Calculated properties

r2SCAN run on low-density a-InGaZnO4 model with ρ = 5.24 g·cm⁻³, O atom (bonded to 2 In, 1 Ga and 1 Zn; to 1 In, 1 Ga and 1 Zn without the defect; 3.39 Å from the defect) at interstitial H (charge -1; as a hydroxyl; nearest metals Zn at 2.4 Å, Zn at 2.4 Å, Ga at 2.6 Å, In at 2.9 Å and In at 3.5 Å) (remark: not checked against measurements; a learned potential made the glass; it may ionize in a larger cell; metals trap two of the electrons, and in HSE06 such forms are almost never as stable as charge +1; without the cell's charged background, about 0.2 eV higher per unit of positive charge; with the core hole its sign may differ) finished: initial-state O 1s core-level shift (CLS) from the mean O binding energy in the defect-free film = 0.07 eV, initial-state oxygen 1s core-electron binding energy minus that of the same atom without the defect = 0.20 eV
r2SCAN run on amorphous indium gallium zinc oxide with an atomic ratio of In:Ga:Zn = 3:1:2, O atom (bonded to 2 In and 1 Ga; 3.99 Å from the defect) at an O vacancy (charge 0; the missing O was bonded to 3 In and 1 Zn; nearest metals Zn at 1.6 Å, In at 1.9 Å, In at 2.5 Å, In at 2.9 Å and In at 3.1 Å) (remark: not checked against measurements; a learned potential made the glass; it may ionize in a larger cell; with the core hole its sign may differ) finished: initial-state O 1s core-level shift (CLS) from the mean O binding energy in the defect-free film = 0.11 eV, initial-state oxygen 1s core-electron binding energy minus that of the same atom without the defect = 0.09 eV
r2SCAN run on amorphous Ga-Zn-O with Ga:Zn = 5:1, O atom (bonded to 3 Ga; 3.92 Å from the defect) at interstitial H (charge -1; as a hydroxyl; nearest metals Ga at 2.6 Å, Zn at 2.7 Å, Ga at 3.1 Å, Ga at 3.2 Å and Ga at 3.3 Å) (remark: not checked against measurements; a learned potential made the glass; metals trap two of the electrons, and in HSE06 such forms are almost never as stable as charge +1; includes a lasting rearrangement of the glass; without the cell's charged background, about 0.2 eV higher per unit of positive charge; with the core hole its sign may differ) finished: initial-state O 1s core-level shift (CLS) from the mean O binding energy in the defect-free film = 0.10 eV, initial-state oxygen 1s core-electron binding energy minus that of the same atom without the defect = -0.12 eV
r2SCAN run on amorphous In-Ga-Zn oxide (In:Ga:Zn = 1:3:6), O atom (bonded to 1 In, 1 Ga and 2 Zn; 3.11 Å from the defect) at an O vacancy (charge 0; the missing O was bonded to 2 Ga and 1 Zn; nearest metals Ga at 1.3 Å, Ga at 1.3 Å, Zn at 3.0 Å, Zn at 3.0 Å and Zn at 3.5 Å) (remark: not checked against measurements; a learned potential made the glass; includes a lasting rearrangement of the glass; with the core hole its sign may differ) finished: initial-state O 1s core-level shift (CLS) from the mean O binding energy in the defect-free film = 0.10 eV, initial-state oxygen 1s core-electron binding energy minus that of the same atom without the defect = -0.19 eV
r2SCAN run on amorphous In-Ga-Zn oxide (In:Ga:Zn = 4:2:3), O atom (bonded to 2 In and 1 Ga; 2.82 Å from the defect) at an O vacancy holding one H (charge +1; as H on metal; the missing O was bonded to 3 In; nearest metals In at 2.0 Å, In at 2.5 Å, Zn at 2.8 Å, In at 2.9 Å and In at 3.3 Å) (remark: not checked against measurements; a learned potential made the glass; without the cell's charged background, about 0.2 eV higher per unit of positive charge; with the core hole its sign may differ) finished: initial-state O 1s core-level shift (CLS) from the mean O binding energy in the defect-free film = -0.19 eV, initial-state oxygen 1s core-electron binding energy minus that of the same atom without the defect = -0.17 eV
r2SCAN run on amorphous indium gallium zinc oxide with an atomic ratio of In:Ga:Zn = 1:2:1, O atom (neighbours Ga at 1.88 Å (which has 4 O), Ga at 1.94 Å (4 O), In at 2.16 Å (5 O), Zn at 2.29 Å (4 O); 2.33 Å from the defect) at an O vacancy (charge +2; the missing O was bonded to 2 Ga and 1 Zn; nearest metals Zn at 2.2 Å, Ga at 2.3 Å, Ga at 2.3 Å, Ga at 3.0 Å and Ga at 3.2 Å) (remark: not checked against measurements; a learned potential made the glass; without the cell's charged background, about 0.2 eV higher per unit of positive charge; with the core hole its sign may differ) finished: initial-state O 1s core-level shift (CLS) from the mean O binding energy in the defect-free film = 1.05 eV, initial-state oxygen 1s core-electron binding energy minus that of the same atom without the defect = 0.88 eV
r2SCAN run on amorphous Ga-Zn oxide (Ga:Zn = 2:1), O atom (bonded to 3 Ga; 2.78 Å from the defect) at an O vacancy holding two H (charge 0; as two H on metals; the missing O was bonded to 3 Ga; nearest metals Ga at 1.9 Å, Ga at 2.0 Å, Ga at 2.4 Å, Ga at 3.3 Å and Ga at 3.4 Å) (remark: not checked against measurements; a learned potential made the glass; with the core hole its sign may differ) finished: initial-state O 1s core-level shift (CLS) from the mean O binding energy in the defect-free film = 0.07 eV, initial-state oxygen 1s core-electron binding energy minus that of the same atom without the defect = -0.05 eV
r2SCAN run on amorphous indium gallium zinc oxide with an atomic ratio of In:Ga:Zn = 2:1:1, O atom (bonded to 3 In and 1 Zn; 3.08 Å from the defect) at an O vacancy holding one H (charge +1; as H on metal; the missing O was bonded to 3 In and 1 Zn; nearest metals In at 1.9 Å, In at 2.5 Å, Zn at 2.6 Å, In at 2.7 Å and In at 3.3 Å) (remark: not checked against measurements; a learned potential made the glass; includes a lasting rearrangement of the glass; without the cell's charged background, about 0.2 eV higher per unit of positive charge; with the core hole its sign may differ) finished: initial-state O 1s core-level shift (CLS) from the mean O binding energy in the defect-free film = -0.32 eV, initial-state oxygen 1s core-electron binding energy minus that of the same atom without the defect = -0.19 eV
r2SCAN run on amorphous In-Ga-Zn oxide (In:Ga:Zn = 2:1:2), O atom (bonded to 3 In; 2.79 Å from the defect) at interstitial H (charge -1; as H on metal; nearest metals Ga at 1.7 Å, In at 1.9 Å, In at 3.0 Å, Ga at 3.0 Å and In at 3.2 Å) (remark: not checked against measurements; a learned potential made the glass; usually not the lowest form at this charge; without the cell's charged background, about 0.2 eV higher per unit of positive charge; with the core hole its sign may differ) finished: initial-state O 1s core-level shift (CLS) from the mean O binding energy in the defect-free film = -0.31 eV, initial-state oxygen 1s core-electron binding energy minus that of the same atom without the defect = -0.01 eV
r2SCAN run on amorphous In-Zn-O with In:Zn = 1:2, O atom (bonded to 2 In and 3 Zn; 2.81 Å from the defect) at interstitial H (charge -1; as H on metal; nearest metals Zn at 1.5 Å, In at 2.2 Å, Zn at 2.5 Å, In at 2.6 Å and Zn at 2.8 Å) (remark: not checked against measurements; a learned potential made the glass; usually not the lowest form at this charge; includes a lasting rearrangement of the glass; without the cell's charged background, about 0.2 eV higher per unit of positive charge; with the core hole its sign may differ) finished: initial-state O 1s core-level shift (CLS) from the mean O binding energy in the defect-free film = 0.07 eV, initial-state oxygen 1s core-electron binding energy minus that of the same atom without the defect = 0.05 eV
r2SCAN run on amorphous indium gallium zinc oxide with an atomic ratio of In:Ga:Zn = 2:2:1, O atom (bonded to 3 In and 1 Ga; to 3 In without the defect; 3.23 Å from the defect) at interstitial H (charge +1; as a hydroxyl; nearest metals Ga at 2.4 Å, In at 2.6 Å, In at 2.7 Å, In at 3.0 Å and Ga at 3.3 Å) (remark: not checked against measurements; a learned potential made the glass; includes a lasting rearrangement of the glass; without the cell's charged background, about 0.2 eV higher per unit of positive charge; with the core hole its sign may differ) finished: initial-state O 1s core-level shift (CLS) from the mean O binding energy in the defect-free film = 0.13 eV, initial-state oxygen 1s core-electron binding energy minus that of the same atom without the defect = 0.50 eV
r2SCAN run on amorphous indium gallium zinc oxide with an atomic ratio of In:Ga:Zn = 2:1:3, O atom (bonded to 1 Ga and 3 Zn; 2.99 Å from the defect) at an O vacancy (charge 0; the missing O was bonded to 1 In, 1 Ga and 2 Zn; nearest metals Ga at 1.7 Å, In at 1.9 Å, Zn at 2.0 Å, Zn at 2.6 Å and Ga at 2.8 Å) (remark: not checked against measurements; a learned potential made the glass; it may ionize in a larger cell; with the core hole its sign may differ) finished: initial-state O 1s core-level shift (CLS) from the mean O binding energy in the defect-free film = -0.03 eV, initial-state oxygen 1s core-electron binding energy minus that of the same atom without the defect = -0.20 eV
r2SCAN run on amorphous Ga-Zn-O with Ga:Zn = 1:5, O atom (bonded to 1 Ga and 2 Zn; 3.84 Å from the defect) at an O vacancy (charge +2; the missing O was bonded to 4 Zn; nearest metals Zn at 2.3 Å, Zn at 2.7 Å, Zn at 2.8 Å, Zn at 3.4 Å and Zn at 3.7 Å) (remark: not checked against measurements; a learned potential made the glass; without the cell's charged background, about 0.2 eV higher per unit of positive charge; with the core hole its sign may differ) finished: initial-state O 1s core-level shift (CLS) from the mean O binding energy in the defect-free film = -0.06 eV, initial-state oxygen 1s core-electron binding energy minus that of the same atom without the defect = 0.30 eV
r2SCAN run on amorphous In-Ga-Zn oxide (In:Ga:Zn = 1:1:4), O atom (bonded to 2 In and 1 Zn; 3.79 Å from the defect) at interstitial H (charge -1; as a hydroxyl; nearest metals Zn at 2.5 Å, Zn at 2.6 Å, In at 2.7 Å, In at 2.8 Å and Zn at 2.9 Å) (remark: not checked against measurements; a learned potential made the glass; it may ionize in a larger cell; metals trap two of the electrons, and in HSE06 such forms are almost never as stable as charge +1; without the cell's charged background, about 0.2 eV higher per unit of positive charge; with the core hole its sign may differ) finished: initial-state O 1s core-level shift (CLS) from the mean O binding energy in the defect-free film = -0.13 eV, initial-state oxygen 1s core-electron binding energy minus that of the same atom without the defect = 0.30 eV
r2SCAN run on amorphous In-Ga-O with In:Ga = 1:5, O atom (bonded to 3 Ga; 2.96 Å from the defect) at interstitial H (charge -1; as a hydroxyl; nearest metals Ga at 2.5 Å, Ga at 2.5 Å, Ga at 2.7 Å, Ga at 3.0 Å and Ga at 3.1 Å) (remark: not checked against measurements; a learned potential made the glass; metals trap two of the electrons, and in HSE06 such forms are almost never as stable as charge +1; includes a lasting rearrangement of the glass; without the cell's charged background, about 0.2 eV higher per unit of positive charge; with the core hole its sign may differ) finished: initial-state O 1s core-level shift (CLS) from the mean O binding energy in the defect-free film = -0.74 eV, initial-state oxygen 1s core-electron binding energy minus that of the same atom without the defect = -0.04 eV
r2SCAN run on amorphous In-Ga-Zn oxide (In:Ga:Zn = 1:1:2), O atom (bonded to 1 Ga and 2 Zn; 2.82 Å from the defect) at an O vacancy (charge +2; the missing O was bonded to 2 Ga and 1 Zn; nearest metals Zn at 1.9 Å, Ga at 2.2 Å, Zn at 2.5 Å, Zn at 2.6 Å and Ga at 2.9 Å) (remark: not checked against measurements; a learned potential made the glass; includes a lasting rearrangement of the glass; without the cell's charged background, about 0.2 eV higher per unit of positive charge; with the core hole its sign may differ) finished: initial-state O 1s core-level shift (CLS) from the mean O binding energy in the defect-free film = 0.03 eV, initial-state oxygen 1s core-electron binding energy minus that of the same atom without the defect = 0.11 eV